gaseous SiCl2(NEt2), name: dichloro(diethylamido)silicon; ωB97M-V without VV10//ωB97X-D3(BJ) (remark: not checked against measurements); orientationally averaged static electronic polarizability: 17.3 Å³
gaseous Ni(C2H4)(CO)3, name: tricarbonyl(ethylene)nickel; ωB97M-V without VV10//ωB97X-D3(BJ) (remark: not checked against measurements); orientationally averaged static electronic polarizability: 14.5 Å³
gaseous HfCl3(OMe), name: trichloro(methoxo)hafnium; ωB97M-V without VV10//ωB97X-D3(BJ) (remark: not checked against measurements); orientationally averaged static electronic polarizability: 14.6 Å³
gaseous Hf(SH), name: (sulfanyl)hafnium; ωB97M-V without VV10//ωB97X-D3(BJ) (remark: not checked against measurements); orientationally averaged static electronic polarizability: 15.9 Å³
gaseous HfO2, name: hafnium dioxide; ωB97M-V without VV10//ωB97X-D3(BJ) (remark: not checked against measurements); orientationally averaged static electronic polarizability: 6.36 Å³
gaseous GaMe(nPr), name: methyl(propyl)gallium; ωB97M-V without VV10//ωB97X-D3(BJ) (remark: not checked against measurements); orientationally averaged static electronic polarizability: 13.5 Å³
gaseous SiCl3(OCH2CF3), name: trichloro(2,2,2-trifluoroethoxy)silane; ωB97M-V without VV10//ωB97X-D3(BJ) (remark: not checked against measurements); orientationally averaged static electronic polarizability: 13.9 Å³
gaseous MgH(NMe2), name: (dimethylamido)hydridomagnesium; ωB97M-V without VV10//ωB97X-D3(BJ) (remark: not checked against measurements); orientationally averaged static electronic polarizability: 9.76 Å³
gaseous PCl2, name: phosphorus dichloride; ωB97M-V without VV10//ωB97X-D3(BJ) (remark: not checked against measurements); orientationally averaged static electronic polarizability: 8.19 Å³
gaseous TaCl4(NSi2H6), name: tetrachloro(disilylamido)tantalum; ωB97M-V without VV10//ωB97X-D3(BJ) (remark: not checked against measurements); orientationally averaged static electronic polarizability: 23.5 Å³
gaseous Sr(allyl), name: (allyl)strontium; ωB97M-V without VV10//ωB97X-D3(BJ) (remark: not checked against measurements); orientationally averaged static electronic polarizability: 29.6 Å³
gaseous SiCl2(SMe), name: dichloro(methanethiolato)silicon; ωB97M-V without VV10//ωB97X-D3(BJ) (remark: not checked against measurements); orientationally averaged static electronic polarizability: 13.7 Å³